formula & space group & case & functional & remark & result \\
\hline
3C-SiC & F-43m & indium interstitial, ground-state configuration along the migration path & HSE & not checked against measurements & lowest principal value of the defect elastic dipole, q = +3, Fermi energy at the valence-band maximum (expansion positive) 21.5 eV; middle eigenvalue of the elastic dipole tensor, charge state +3, EF at the valence band maximum (positive for lattice expansion) 27.7 eV; highest principal component of the elastic dipole tensor, P_max (charge state +3, Fermi level at the valence band maximum, positive for expansion of the host) 29.5 eV \\
monoclinic HfO2 & - & pair made of nitrogen replacing oxygen and titanium replacing hafnium, energetically preferred configuration in each charge state & HSE & the supercell may bias an open shell's anisotropy; not checked against measurements & lowest principal value of the defect elastic dipole, q = +2, Fermi energy at the valence-band maximum (expansion positive) -7.2 eV; middle eigenvalue of the elastic dipole tensor, charge state +2, EF at the valence band maximum (positive for lattice expansion) -3.9 eV; highest principal component of the elastic dipole tensor, P_max (charge state +2, Fermi level at the valence band maximum, positive for expansion of the host) 1.4 eV \\
ZrHfO4 & Pc & pair made of fluorine replacing oxygen and magnesium replacing hafnium, alloy with ordered site occupancies, energetically preferred defect structure taken separately for each charge & HSE & not checked against measurements & lowest principal value of the defect elastic dipole, q = -1, Fermi energy at the valence-band maximum (expansion positive) -1.3 eV; middle eigenvalue of the elastic dipole tensor, charge state -1, EF at the valence band maximum (positive for lattice expansion) 1.4 eV; highest principal component of the elastic dipole tensor, P_max (charge state -1, Fermi level at the valence band maximum, positive for expansion of the host) 3.5 eV \\
Si & - & pair made of a substitutional zinc atom and the copper interstitial, energetically preferred configuration in each charge state & r²SCAN & - & lowest principal value of the defect elastic dipole, q = -1, Fermi energy at the valence-band maximum (expansion positive) 2.6 eV; middle eigenvalue of the elastic dipole tensor, charge state -1, EF at the valence band maximum (positive for lattice expansion) 2.6 eV; highest principal component of the elastic dipole tensor, P_max (charge state -1, Fermi level at the valence band maximum, positive for expansion of the host) 5.3 eV \\
ZrSiO4 & I41/amd & vacancy of O, in its lowest form at each charge & HSE & not checked against measurements & lowest principal elastic dipole moment at charge 0 (positive sign: defect expands the lattice) -7.8 eV; middle principal value of the elastic dipole tensor Pij at q = 0 (positive = expands the crystal) -3.6 eV; highest principal component of the elastic dipole tensor, P_max (charge state 0, positive for expansion of the host) -3.0 eV \\
hafnon (HfSiO4) & - & gallium interstitial, ground-state configuration along the migration path & r²SCAN & not checked against measurements & lowest principal value of the defect elastic dipole, q = +1, Fermi energy at the valence-band maximum (expansion positive) 7.2 eV; middle eigenvalue of the elastic dipole tensor, charge state +1, EF at the valence band maximum (positive for lattice expansion) 17.8 eV; highest principal component of the elastic dipole tensor, P_max (charge state +1, Fermi level at the valence band maximum, positive for expansion of the host) 24.1 eV \\
ZnSe & - & hydrogen interstitial, energetically preferred configuration in each charge state & DD-r2SCAN & not checked against measurements & lowest principal value of the defect elastic dipole, q = +1, Fermi energy at the valence-band maximum (expansion positive) 5.6 eV; middle eigenvalue of the elastic dipole tensor, charge state +1, EF at the valence band maximum (positive for lattice expansion) 5.6 eV; highest principal component of the elastic dipole tensor, P_max (charge state +1, Fermi level at the valence band maximum, positive for expansion of the host) 8.0 eV \\
wurtzite GaN & P63mc & Se on N's site, in its lowest form at each charge & r²SCAN & not checked against measurements & lowest principal value of the defect elastic dipole, q = +1, Fermi energy at the valence-band maximum (expansion positive) 18.9 eV; middle eigenvalue of the elastic dipole tensor, charge state +1, EF at the valence band maximum (positive for lattice expansion) 21.2 eV; highest principal component of the elastic dipole tensor, P_max (charge state +1, Fermi level at the valence band maximum, positive for expansion of the host) 21.2 eV \\
θ-Al2O3 & C2/m & vacancy of O next to a vacancy of O, in its lowest form at each charge & HSE & not checked against measurements & lowest principal elastic dipole moment at charge 0 (positive sign: defect expands the lattice) -12.1 eV; middle principal value of the elastic dipole tensor Pij at q = 0 (positive = expands the crystal) -3.1 eV; highest principal component of the elastic dipole tensor, P_max (charge state 0, positive for expansion of the host) -1.1 eV \\
MgO & - & hafnium replacing magnesium, energetically preferred configuration in each charge state & HSE & the supercell may bias an open shell's anisotropy; not checked against measurements & lowest principal elastic dipole moment at charge 0 (positive sign: defect expands the lattice) 7.3 eV; middle principal value of the elastic dipole tensor Pij at q = 0 (positive = expands the crystal) 9.2 eV; highest principal component of the elastic dipole tensor, P_max (charge state 0, positive for expansion of the host) 13.7 eV \\
monoclinic Ga2O3 & - & platinum replacing gallium, energetically preferred configuration in each charge state & r²SCAN & the supercell may bias an open shell's anisotropy; not checked against measurements & lowest principal elastic dipole moment at charge 0 (positive sign: defect expands the lattice) 4.7 eV; middle principal value of the elastic dipole tensor Pij at q = 0 (positive = expands the crystal) 5.8 eV; highest principal component of the elastic dipole tensor, P_max (charge state 0, positive for expansion of the host) 12.0 eV \\
bixbyite In2O3 & Ia-3 & germanium interstitial, ground-state configuration along the migration path & GGA-PBEsol & a rival form or path lies close; not checked against measurements & lowest principal value of the defect elastic dipole, q = +2, Fermi energy at the valence-band maximum (expansion positive) 14.2 eV; middle eigenvalue of the elastic dipole tensor, charge state +2, EF at the valence band maximum (positive for lattice expansion) 14.2 eV; highest principal component of the elastic dipole tensor, P_max (charge state +2, Fermi level at the valence band maximum, positive for expansion of the host) 23.2 eV \\
BN & F-43m & silicon replacing boron, energetically preferred configuration in each charge state & HSE & not checked against measurements & lowest principal value of the defect elastic dipole, q = -1, Fermi energy at the valence-band maximum (expansion positive) 15.7 eV; middle eigenvalue of the elastic dipole tensor, charge state -1, EF at the valence band maximum (positive for lattice expansion) 29.2 eV; highest principal component of the elastic dipole tensor, P_max (charge state -1, Fermi level at the valence band maximum, positive for expansion of the host) 33.2 eV \\
cubic Sc2O3 & - & hydrogen interstitial, energetically preferred configuration in each charge state & r²SCAN & not checked against measurements & lowest principal value of the defect elastic dipole, q = -1, Fermi energy at the valence-band maximum (expansion positive) 2.5 eV; middle eigenvalue of the elastic dipole tensor, charge state -1, EF at the valence band maximum (positive for lattice expansion) 4.9 eV; highest principal component of the elastic dipole tensor, P_max (charge state -1, Fermi level at the valence band maximum, positive for expansion of the host) 4.9 eV \\
AlN & - & pair made of carbon replacing nitrogen and germanium replacing aluminum, energetically preferred configuration in each charge state & DD-r2SCAN & not checked against measurements & lowest principal value of the defect elastic dipole, q = -2, Fermi energy at the valence-band maximum (expansion positive) 8.8 eV; middle eigenvalue of the elastic dipole tensor, charge state -2, EF at the valence band maximum (positive for lattice expansion) 21.5 eV; highest principal component of the elastic dipole tensor, P_max (charge state -2, Fermi level at the valence band maximum, positive for expansion of the host) 21.8 eV \\
ZnGaInO4 & P2/m & pair made of tin replacing indium and a zinc-on-gallium antisite, ordered cation distribution, stable (not metastable) configuration for each charge state & HSE & the supercell may bias an open shell's anisotropy; not checked against measurements & lowest principal value of the defect elastic dipole, q = +1, Fermi energy at the valence-band maximum (expansion positive) 0.2 eV; middle eigenvalue of the elastic dipole tensor, charge state +1, EF at the valence band maximum (positive for lattice expansion) 1.9 eV; highest principal component of the elastic dipole tensor, P_max (charge state +1, Fermi level at the valence band maximum, positive for expansion of the host) 7.8 eV \\
cubic Y2O3 & Ia-3 & pair made of fluorine replacing oxygen and fluorine replacing oxygen, energetically preferred configuration in each charge state & DD-r2SCAN & the pair may not be bound; not checked against measurements & lowest principal value of the defect elastic dipole, q = +2, Fermi energy at the valence-band maximum (expansion positive) 1.3 eV; middle eigenvalue of the elastic dipole tensor, charge state +2, EF at the valence band maximum (positive for lattice expansion) 2.7 eV; highest principal component of the elastic dipole tensor, P_max (charge state +2, Fermi level at the valence band maximum, positive for expansion of the host) 3.1 eV \\
zincblende SiGe & F-43m & copper replacing silicon, alloy with ordered site occupancies, energetically preferred defect structure taken separately for each charge & HSE & the spin is unsure; not checked against measurements & lowest principal elastic dipole moment at charge 0 (positive sign: defect expands the lattice) -2.8 eV; middle principal value of the elastic dipole tensor Pij at q = 0 (positive = expands the crystal) 0.2 eV; highest principal component of the elastic dipole tensor, P_max (charge state 0, positive for expansion of the host) 2.4 eV \\
Al & - & pair made of a substitutional manganese atom and a monovacancy, ground-state configuration along the migration path & GGA-PBEsol & a rival form or path lies close; this method missed its lab check & lowest principal elastic dipole moment (positive sign: defect expands the lattice) -8.0 eV; intermediate eigenvalue of the elastic dipole tensor (positive for lattice expansion) -8.0 eV; largest principal value of the elastic dipole tensor (positive for lattice expansion) -7.5 eV \\
CuAu-type GaInAs2 & - & pair made of an arsenic vacancy and an indium vacancy, alloy with ordered site occupancies, energetically preferred defect structure taken separately for each charge & HSE & not checked against measurements & lowest principal value of the defect elastic dipole, q = +1, Fermi energy at the valence-band maximum (expansion positive) -3.0 eV; middle eigenvalue of the elastic dipole tensor, charge state +1, EF at the valence band maximum (positive for lattice expansion) -2.1 eV; highest principal component of the elastic dipole tensor, P_max (charge state +1, Fermi level at the valence band maximum, positive for expansion of the host) -0.1 eV \\
rhombohedral perovskite AlLaO3 & - & silicon replacing aluminum, energetically preferred configuration in each charge state & r²SCAN & rough, as the host's stress is far from linear; not checked against measurements & lowest principal value of the defect elastic dipole, q = +1, Fermi energy at the valence-band maximum (expansion positive) -5.8 eV; middle eigenvalue of the elastic dipole tensor, charge state +1, EF at the valence band maximum (positive for lattice expansion) -5.8 eV; highest principal component of the elastic dipole tensor, P_max (charge state +1, Fermi level at the valence band maximum, positive for expansion of the host) -5.0 eV \\
α-quartz SiO2 & P3_221 & silver interstitial, energetically preferred configuration in each charge state & HSE & not checked against measurements & lowest principal value of the defect elastic dipole, q = +1, Fermi energy at the valence-band maximum (expansion positive) 2.0 eV; middle eigenvalue of the elastic dipole tensor, charge state +1, EF at the valence band maximum (positive for lattice expansion) 2.2 eV; highest principal component of the elastic dipole tensor, P_max (charge state +1, Fermi level at the valence band maximum, positive for expansion of the host) 7.4 eV \\
Ge & - & indium interstitial, ground-state configuration along the migration path & r²SCAN & a rival form or path lies close; this method missed its lab check & lowest principal value of the defect elastic dipole, q = +1, Fermi energy at the valence-band maximum (expansion positive) 11.7 eV; middle eigenvalue of the elastic dipole tensor, charge state +1, EF at the valence band maximum (positive for lattice expansion) 11.7 eV; highest principal component of the elastic dipole tensor, P_max (charge state +1, Fermi level at the valence band maximum, positive for expansion of the host) 18.0 eV \\
Ru & - & pair made of a substitutional titanium atom and a monovacancy, ground-state configuration along the migration path & GGA-PBEsol & a rival form or path lies close; this method missed its lab check & lowest principal elastic dipole moment (positive sign: defect expands the lattice) -6.5 eV; intermediate eigenvalue of the elastic dipole tensor (positive for lattice expansion) -5.9 eV; largest principal value of the elastic dipole tensor (positive for lattice expansion) -2.6 eV \\